DFT results

crystal & symmetry & system & functional & remark & surface energy γ [J/m^2] \\
\hline
CaNi$_{3}$Sb$_{2}$ & #12 & (100) surface, 7.1 Å thin film & DFT-PBEsol & - & 1.18 \\
K$_{2}$NaSbO$_{4}$ & #82 & (100) surface, 9.2 Å thin film & hybrid DFT (HSE06) & doubtful: it includes the strain energy of another functional's geometry & 0.34 \\
Sc$_{2}$SbTe & #160 & (11$\bar{2}$0) surface, 6.0 Å thin film & MS0 & doubtful: it includes the strain energy of another functional's geometry & 0.83 \\
In$_{4}$GaAs$_{3}$Sb$_{2}$ & #8 & (010) surface, 4.4 Å thin film & DFT-PBEsol & - & 0.41 \\